{"formula": "TiAlN₂", "sg": "I4₁/amd", "case": "Pt_Al, an ordered alloy", "xc": "PBEsol on r2SCAN geometries", "remark": "not checked against measurements", "solution energy of Pt relative to bulk Pt and bulk Al [eV]": 5.90}